Computed values

As on Si's site next to Mg on Si's site in 4H-SiC in P63mc (4H polytype, charge +1, spin 1, on the hexagonal site of Si and the quasi-cubic site of Si, about Cs symmetry, nucleus: Si with 4 C at 1.85 to 1.88 Å, 1.85 Å from the atom with the most spin, mean of 2 alike) was studied in r2SCAN on HSE06 geometries, where its N↑ − N↓ in the atom's Voronoi cell equals 0.002 electrons.